First-principles data

| formula | symmetry | method | remark | mean Fermi velocity [10⁵ m/s] |
|---|---|---|---|---|
| ScZrInGa | P4mm, no. 99 | HSE06 | doubtful | 5.474 |